{"compound": "diamond cubic Si", "space_group": "Fd-3m", "system": "Au on Si's site next to interstitial H, charge +1, C1 symmetry, atom: the defect's H, with 1 Si and 1 Au as neighbours", "method": "r²SCAN", "remark": "a nearby empty level may soften the modes too much", "Einstein frequency along the stiffest axis (all other atoms fixed) [cm^-1]": 1508, "middle principal Einstein frequency of the atom with the rest of the lattice held fixed [cm^-1]": 1136, "lowest principal Einstein frequency of the atom with the rest of the lattice held fixed [cm^-1]": 397}
{"compound": "beta-Si3N4", "space_group": "P63/m", "system": "Mg on Si's site next to P on Si's site, charge 0, C1 symmetry, atom: the defect's P, with 4 N as neighbours", "method": "r²SCAN", "Einstein frequency along the stiffest axis (all other atoms fixed) [cm^-1]": 737, "middle principal Einstein frequency of the atom with the rest of the lattice held fixed [cm^-1]": 613, "lowest principal Einstein frequency of the atom with the rest of the lattice held fixed [cm^-1]": 563}